Computed values

Mg5GaSn6 (No. 65) was studied in DFT (r2SCAN), where its average Bader charge of Mg equals 1.48 e, its average Bader charge of Ga equals -0.22 e and its average Bader charge of Sn equals -1.20 e.
CaCu8Sb4 (No. 87) was studied in DFT (r2SCAN), where its average Bader charge of Ca equals 1.43 e, its average Bader charge of Cu equals 0.04 e and its average Bader charge of Sb equals -0.43 e.
Within DFT (r2SCAN), BaMg2In2 (No. 129) is found to have an average Bader charge of Ba of 1.20 e, an average Bader charge of Mg of 1.25 e and an average Bader charge of In of -1.85 e.
Within r2SCAN+rVV10, BaCeAuSe3 (No. 63) is found to have an average Bader charge of Ba of 1.46 e, an average Bader charge of Ce of 1.79 e, an average Bader charge of Au of -0.23 e and an average Bader charge of Se of -1.01 e.